Within r2SCAN+rVV10, SbSiSe<sub>4</sub> (P-1, triclinic) is found to have a calculated band gap of 0.7 eV.

Within r2SCAN, TiIn2Ge (Pc) is found to have a net spin moment of 0.0 μ_B/atom.

Within r2SCAN+rVV10, Zn<sub>3</sub>Fe<sub>3</sub>As<sub>4</sub> (Im-3m, cubic) is found to have a highest magnetic moment on any atom of 2.01 μ_B, a net magnetization of 0.00 T, a Fermi-level spin polarization magnitude of 0.00 % and a min(E<sub>non</sub>-FM) − E<sub>FM</sub> of -107 meV per magnetic atom.

Within r2SCAN, WIn<sub>3</sub>O<sub>6</sub> (Ia-3d, cubic) is found to have a formation enthalpy of -1.6 eV atom⁻¹.

Mo<sub>2</sub>SrO<sub>5</sub> (Pmmm, orthorhombic) was studied in r2SCAN, where its formation enthalpy equals -2.2 eV atom⁻¹.

TcNaPO<sub>5</sub> (P321, trigonal) was studied in HSE06, where its net spin moment equals 0.0 μ_B/atom.

Mn<sub>2</sub>La<sub>3</sub>N<sub>6</sub> (I4/mmm, tetragonal) was studied in r2SCAN, where its shear modulus equals 78 GPa and its Young's modulus equals 201 GPa.

GaTa3N6 (Cm) was studied in r2SCAN, where its calculated minimum direct band gap equals 2.40 eV.